Q: What does DFT (r2SCAN) give for ScFeC2 in Amm2 ((001) biaxial strain, ε = -0.8%)?
A: The total magnetic moment per atom is 0.4 μ_B/atom.

Task: estimate the AM05 result for Ti2VSi3 in Amm2 ((010) biaxial strain, ε = +0.5%).
Answer: average volume per atom 14 Å³ per atom